First-principles data

- the reaction (CH3)2NNH2* + O* → CH3N(CH2)NH2* + OH* on Mo(110) precovered with 10.7 O per nm², 1.12 nm² cell: harmonic transition-state theory on rev-vdW-DF2 (remark: this method missed its lab check on clean surfaces' barriers; the layer rearranges into a higher form than its reference, and a lower one may exist; the layer has a lower arrangement that the search missed; may be too fast, as any rise to the separated fragments isn't counted) log10 of the forward rate constant in s⁻¹ at 200 °C, per site at unit coverages -7.8, log10 of the forward rate constant in s⁻¹ at 300 °C, per site at unit coverages -4.2, log10 of the forward rate constant in s⁻¹ at 400 °C, per site at unit coverages -1.7
- Si(110), with one H on each top Si atom, etch step (*Si)Si(OH)3 + H2O(g) + H2O(g) → *SiH + H2O(g) + Si(OH)4(g) (H2O breaking the last Si-Si back bond, with a second H2O as the proton's relay; once the site has reacted with 2 H2O), 1.25 nm² cell: HSE06-D3(BJ)//r2SCAN+rVV10 with a ωB97M-V cluster correction (remark: r2SCAN+rVV10 missed its lab check on barriers; a lower path may exist; in some methods the barrier is that of a needless saddle; may include the relief of strain in an etched pit; the relay never takes the proton) reverse barrier from an intermediate 3.67 eV
- bare (0001)-oriented β-Si₃N₄ surface, Cl atom (bonded to Ta, and to Si of the surface; Cl-Ta 2.85 Å, Cl-surface Si 2.08 Å) of intact adsorbed TaCl5, surface concentration Γ = 0.67 nm⁻²: r2SCAN+rVV10 (remark: the surface is metastable, as it has a lower form; partly dissociated, with a bond stretched by over 18%) vertical distance above the highest heavy atom of the adsorbate-free surface 1.6 Å
- β-ZrF₄(1̄11) surface, ligand transfer F* + Ga(CH3)3 → CH3* + GaF(CH3)2, which hands CH3 to a top Zr atom (originally bonded to 6 F), surface unit cell of 1.80 nm²: HSE06-D3(BJ)//r2SCAN+rVV10 (remark: r2SCAN+rVV10 missed its lab check on barriers; a higher saddle may lie on the way; a lower path may exist; a more strongly bound state lies off this path) effective barrier including desorption, defined as the largest rise from any state to a later state 1.75 eV
- bixbyite In₂O₃ (Ia3̄, No. 206), substitutional magnesium on the indium site neighboring substitutional titanium on the indium site (Mg_{In}–Ti_{In}), charge 0, on the In site with 6 O at 2.18 Å and the In site with 6 O at 2.13 to 2.23 Å, atom: Ti with 6 O at 1.90 to 2.16 Å, part of the defect: HSE06 ΔSCF on r2SCAN geometries (remark: such values missed their lab check, which had only other elements) Ti 2p BE shift referenced to the titanium-on-indium defect with charge +1 -0.41 eV
- cyclo[CCH2CH2CHCHCHCH2CH] adsorbed on Ir(100): rev-vdW-DF2 (remark: this method missed its lab check) E_form using CH₄ gas and H₂ gas as references 5.80 eV
- amorphous InGaZnO_x (In/Ga/Zn molar ratio 2/3/1), O atom (neighbours Ga at 1.82 Å (which has 5 O), Ga at 1.86 Å (5 O), In at 2.07 Å (5 O); 3.01 Å from the defect) at an O vacancy (charge 0; the missing O was bonded to 1 In and 2 Ga; nearest metals Ga at 1.6 Å, Ga at 1.6 Å, In at 2.3 Å, Ga at 3.5 Å and Ga at 3.8 Å): r2SCAN with half a core hole (remark: such values missed their lab check; a learned potential made the glass) O K-edge XAS onset shift vs. the same atom in the defect-free structure -1.12 eV, shift in the center of gravity of the O K-edge absorption relative to the same atom without the defect -0.17 eV
- the reaction CH3OH* → CH3* + OH* on Ru(0001) precovered with 11.8 O per nm², 1.02 nm² cell: RPBE//rev-vdW-DF2 (remark: the barrier may be too high, as the path starts above the reactants' lowest state) ETS − EIS, with the adsorbed reactant as initial state 2.48 eV, activation energy of the reverse reaction from the separately adsorbed products 1.89 eV, ETS − E(gas-phase reactant) 2.50 eV, ETS(covered) − ETS(clean), both relative to the gas phase 0.80 eV
- CHCN adsorbed on η2-CuAl(001) terminated by Al and Cu (axes b < c < a): rev-vdW-DF2 d_min(C–Al), adsorbate C to surface Al 2.14 Å, d_min(N–Al), adsorbate N to surface Al 1.94 Å, internal C-H bond length of the adsorbate 1.09 Å, C–C bond length in the adsorbate 1.37 Å, internal C-N bond length of the adsorbate 1.20 Å
- product complex of the gas-phase ligand exchange Pt(acac)2 + SiH2Cl2 → PtH(acac) + SiHCl2OC(CH3)(CHC(CH3)(O)), singlet; acac: acetylacetonate: ωB97X-D3(BJ) interatomic distance R(Pt-O) for the bond cleaved during the reaction 2.80 Å, Pt–O Mayer BO (bond cleaved in the reaction) 0.00, interatomic distance R(Si-H) for the bond cleaved during the reaction 2.82 Å, Si–H Mayer BO (bond cleaved in the reaction) 0.02, Pt-H internuclear distance for the bond formed in going from reactants to products 1.52 Å, Pt–H Mayer BO (bond made in the reaction) 0.95
- P6_3mc AlN with a substitutional Se_N concentration of 6.7×10²⁰ cm⁻³ (1.39% of N sites), dopants neutral and periodically arranged, cell fixed at undoped r2SCAN, Wyckoff site symmetry m, no SOC: DFT (r2SCAN) (remark: not checked against measurements; one dopant per cell can't show mixed charge states) number of free carriers per dopant atom in the host bands 0.00
- α-quartz SiO₂, substitutional germanium on the silicon site neighboring substitutional zirconium on the silicon site (Ge_{Si}–Zr_{Si}), charge -1, spin 1/2, about C1 symmetry, nucleus: Zr with 5 O at 1.92 to 2.57 Å, part of the defect, 3.15 Å from the atom with the most spin: PBEsol on HSE06 geometries (remark: a lower, rearranged state exists; the isotropic part lacks core polarization) anisotropic component (A∥ − A_iso)/2 of the ⁹¹Zr hyperfine tensor -0.37 MHz
- pristine AlN(101̄0) surface, reaction N2H4 → NHNH2* + H* (dissociative adsorption), surface cell area 0.93 nm²: RPBE//r2SCAN+rVV10 (remark: r2SCAN+rVV10 missed its lab check on barriers) activation barrier from the adsorbed state 0.06 eV, ETS relative to separated reactants -1.70 eV, reverse activation energy 0.70 eV
- wurtzite GaN, substitutional boron on the gallium site neighboring substitutional lithium on the gallium site (B_{Ga}–Li_{Ga}), net spin moment: 1 μB for charge +1, 0 μB for charge 0, metastable defect configuration for charge 0: hybrid DFT (HSE06) (remark: the same atoms are lower as another defect; such values missed their lab check) ΔE_rel at q = +1, initial geometry q = 0 1.22 eV, Huang–Rhys factor S for relaxation in charge state +1 from the geometry of charge state 0 46, effective vibrational quantum ħΩ at charge +1 along the generalized coordinate Q between charge states +1 and 0 24 meV, ΔE_rel at q = 0, initial geometry q = +1 1.13 eV, Huang–Rhys factor S for relaxation in charge state 0 from the geometry of charge state +1 35, effective vibrational quantum ħΩ at charge 0 along the generalized coordinate Q between charge states +1 and 0 29 meV
- cubic GaP, substitutional oxygen on the phosphorus site neighboring substitutional zinc on the gallium site (O_{P}–Zn_{Ga}), net charge -1, electron spin 1/2, roughly Cs local symmetry: hybrid DFT (HSE06) (remark: this charge is never the stable one) total spin population on the Ga atoms 0.57 electrons, total spin population on the O atoms 0.10 electrons, total spin population on the P atoms 0.31 electrons, total spin population on the Zn atoms 0.02 electrons
- baddeleyite-type HfO₂, substitutional indium on the hafnium site neighboring substitutional yttrium on the hafnium site (In_{Hf}–Y_{Hf}), charge -1, spin 1/2, about C1 symmetry, nucleus: Hf with 7 O at 2.06 to 2.16 Å, 2.1 Å from the atom with the most spin: r2SCAN on HSE06 geometries (remark: this charge is never the stable one; the isotropic part lacks core polarization) A_iso(¹⁷⁷Hf) -21.5 MHz, ¹⁷⁷Hf anisotropic hyperfine parameter b (A∥ = a + 2b) -0.66 MHz
- unsupported (101) nanosheet comprising 8 cationic layers of orthorhombic Pca21-Hf₀.₅Zr₀.₅O₂, P ∥ c, alternating Hf/Zr planes, unpassivated: LDA on r2SCAN+rVV10 geometries (remark: not checked against measurements; it may have no barrier to the lower form; only metastable) vacuum level offset ΔE_vac (positive polar face minus negative polar face) -1.95 eV
- amorphous InGaZnO_x (In/Ga/Zn molar ratio 1/2/1), Ga atom (bonded to 4 O; 3.32 Å from the defect) at interstitial H (charge +1; as a hydroxyl; nearest metals Ga at 2.4 Å, Zn at 2.6 Å, Ga at 2.7 Å, Ga at 3.3 Å and In at 3.4 Å): DFT (r2SCAN) (remark: not checked against measurements; a learned potential made the glass; without the cell's charged background, about 0.2 eV higher per unit of positive charge; with the core hole its sign may differ) initial-state Ga 1s binding energy relative to the average for gallium in the defect-free film -0.18 eV, defect-induced initial-state shift in the Ga 1s binding energy of the same atom 0.04 eV
- amorphous In-Zn oxide (In:Zn = 1:2), Zn atom (neighbours O at 1.92, 1.93 and 1.94 Å; H at 1.64 Å; nearest metal In at 2.92 Å; 1.64 Å from the defect) at an O vacancy holding one H (charge +1; as H on metal; the missing O was bonded to 2 In and 1 Zn; nearest metals Zn at 1.8 Å, In at 2.0 Å, In at 2.3 Å, In at 3.2 Å and Zn at 3.5 Å): HSE06 ΔSCF on r2SCAN geometries (remark: not checked against measurements; a learned potential made the glass; without the cell's charged background, about 0.2 eV higher per unit of positive charge) Zn 2p BE shift vs. mean Zn BE of the defect-free film 0.30 eV
- amorphous gallium zinc oxide with an atomic Ga:Zn ratio of 1:5, Zn atom (bonded to 4 O; 2.57 Å from the defect) at an O vacancy (charge +2; the missing O was bonded to 1 Ga and 3 Zn; nearest metals Ga at 2.0 Å, Zn at 2.1 Å, Zn at 2.6 Å, Zn at 2.7 Å and Ga at 3.2 Å): LAK on r2SCAN geometries (remark: such values missed their lab check; a learned potential made the glass) ⁶⁷Zn NQCC (C_Q) 28.4 MHz
- glassy Ga₂O₃, O atom (bonded to 3 Ga; 3.88 Å from the defect) at an O vacancy (charge 0; the missing O was bonded to 3 Ga; nearest metals Ga at 1.4 Å, Ga at 1.6 Å, Ga at 2.3 Å, Ga at 3.1 Å and Ga at 3.6 Å): DFT (r2SCAN) (remark: such values missed their lab check; a learned potential made the glass) ¹⁷O C_Q 6.23 MHz, EFG asymmetry parameter η 0.15
- diffusion of subsurface F toward the Al/Ir-terminated IrAl(110) surface, subsurface (up to 2.15 Å deep) → surface, most stable site of each, for the weakest-bound F at 5.9 atoms/nm² (3/cell), others still adsorbed: rev-vdW-DF2 (remark: not checked against measurements; a whole plane shifted sideways, so it may depend on the slab's size; the saddle leads to a state with another adatom moved) ZPE-uncorrected overall barrier 0.05 eV, ZPE-corrected barrier minus uncorrected barrier -0.02 eV, attempt frequency ν0 (T = 300 °C) 6.3e+12 s⁻¹
- Pca21 ZrO₂(001) capacitor with NiO₂-terminated LaNiO₃(001) electrodes under short-circuit boundary conditions, 8 cation layers thick, cubic perovskite LaNiO₃ electrodes strained to the film, abrupt single-domain model, P relative to cubic fluorite: RPBE on r2SCAN+rVV10 geometries (remark: not checked against measurements; the electrode is strained by up to 5.7%; an electrode reconstructed; sensitive to spin; carriers spilled into the film in r2SCAN+rVV10, so barriers and fields reflect a pinned band edge, not the interface) out-of-plane E-field in the film (negative if depolarizing) -0.1 MV/cm
- zincblende GaAs, gallium-on-arsenic antisite defect neighboring substitutional zinc on the gallium site (Ga_{As}–Zn_{Ga}), charge 0, spin 1/2, about Cs symmetry, nucleus: As with 4 Ga at 2.46 to 2.48 Å, 3.77 Å from the atom with the most spin, mean of 2 alike: DD-PBE0 on HSE06 geometries (remark: probably depends on the cell's size; the isotropic part lacks core polarization) A_iso(⁷⁵As) 17.6 MHz, ⁷⁵As anisotropic hyperfine constant b (A∥ = a + 2b) 11.0 MHz